DFT results

Crystal; Symmetry; Case; Theory; Volume per atom [Å^3/atom]
CdZnGe2O6; #146; -; DFT (PBEsol); 10.7
TaMoCuAl5; #123; -3% biaxial strain in the (001) plane; r2SCAN meta-GGA; 14.3